Calculated properties

According to r²SCAN, NiGa12O19 (P1) has a volume of 10.5 Å³ per atom.